Calculated properties

Within RPBE ΔSCF on r2SCAN+rVV10 geometries, an O atom (bonded to C, and to Ti of the surface; O-C 1.18 Å, O-surface Ti 2.25 Å; one of 2 alike) of intact adsorbed tricarbonyl(1,3-cyclohexadiene)ruthenium on bare TiN(100) surface (coverage 0.86 × 10¹⁴ cm⁻²) (remark: its lab check passed, but had no case like this) is found to have an O 1s core-level binding energy (CLBE, Fermi-level reference, aligned to one measured peak) of 533.20 eV.

The recoil ejection of OH from the surface of α-cristobalite SiO2(101) with 4.9 single silanols per nm² (kick along the outward normal to the group OH as a whole, which has 1 O-Si bond to the surface and whose O lies 0.18 Å below the highest atom, 1.63 nm² cell at 0 K) was studied in DFT-r2SCAN, where its O–Si bond length to the surface before the recoil equals 1.63 Å, its O-H bond length within the group (before the kick) equals 0.97 Å, its pre-recoil total Bader charge of the fragment equals -0.79 e, its Bader charge on the kicked O atom before the kick equals -1.48 e and its pre-recoil average Bader net charge of the silicon atoms bonded to it equals 3.23 e.

An O atom (neighbours Zn at 1.89 Å (which has 3 O), Zn at 1.95 Å (4 O), Zn at 1.96 Å (4 O), Zn at 2.06 Å (4 O); 2.47 Å from the defect) at interstitial H (charge 0; as H on metal; nearest metals Zn at 1.8 Å, Zn at 1.9 Å, Zn at 2.2 Å, Zn at 2.6 Å and Zn at 2.8 Å) in amorphous Ga-Zn oxide (Ga:Zn = 1:1) was studied in LAK on r2SCAN geometries (remark: a learned potential made the glass; the structure isn't a minimum in HSE06; this form is never the stable one in HSE06), where its s-projected atomic spin population (PAW sphere) equals 0.003 electrons and its p-projected spin density integrated over the atomic PAW sphere equals 0.122 electrons.

interstitial H in amorphous In-Zn oxide (In:Zn = 1:2) (mean over 3 sites with 2 In + 1 Zn around the site, Fermi level at the conduction band minimum, against ½H2) was studied in DFT-HSE06 (remark: a learned potential made the glass; not checked against measurements; some of its traps are shallow in r2SCAN, and may ionise in a larger cell), where its formation energy E_form at net charge -1, using only hydride-type structures at net charge -1 equals 1.32 eV.

The band of the antisymmetric B-H stretch of BH2 bonded to two Si (one mode per cell) at the reacting site after the step BH3(g) + H* → BH2* + H2(g) (at a surface Si atom) on H-covered Si(001)-2×1 (2.4 nm² cell) was studied in r2SCAN+rVV10 (remark: the product may have lower forms), where its bond length averaged over the stretching bonds equals 1.206 Å and its Cartesian interatomic force constant along the bond equals 20.1 eV/Å².

An ordered monolayer of the thiol C4H10S (R-SH → RS* + H*, R = butyl, H* on a surface anion) on bare wurtzite ZnO(10-10) was studied in rev-vdW-DF2 (remark: this kind of calculation missed its lab check), where its SAM packing density with the lowest energy per adsorbate (2.98 vs 3.98 vs 4.47) equals 2.98 molecules/nm².

Within ωB97X-D3(BJ), the TS for the homogeneous vapor-phase exchange of ligands that converts ZrF₄ and Si₂H₆ into ZrHF₃ and SiH₃SiH₂F (singlet reaction channel) is found to have an interatomic distance R(Zr-F) of the cleaving bond of 2.16 Å, a Mayer bond order of the breaking Zr–F bond of 0.36, an interatomic distance R(Si-H) of the cleaving bond of 1.71 Å, a Mayer bond order of the breaking Si–H bond of 0.49, a d(Zr–H) of the forming bond of 1.99 Å and a BO_Mayer(Zr–H) of the forming bond of 0.43.

NiSbS (P2₁3) (r2SCAN-optimized geometry) was studied in DFT-PBEsol, where its resistivity–mean free path product, constant-λ approximation equals 26.3 ×10⁻¹⁶ Ω m².